rev-vdW-DF2 gives Ru(EtCp)2 adsorbed on Ru(0001) precovered with 7.5 NH per nm² (slab area 1.59 × 10⁻¹⁴ cm² per cell) a longest C-C bond length within the adsorbate of 1.53 Å and a longest Ru-C bond length within the adsorbate of 2.21 Å.